DFT results

Compound, Space group, Method, Adsorption energy of Cl by HSE06 [eV]
Al3 Cu6 Zn1(101), "P21/m, no. 11", the study of adsorption in HSE06 (starting from r²SCAN's structures), -0.632